rVV10 run on rhombohedral CuSr2Zn in R3m, rhombohedral, in the unit cell of Ba2CuZn (remark: without LO-TO splitting) finished: maximum zone-center phonon frequency (no LO-TO splitting) = 137 cm⁻¹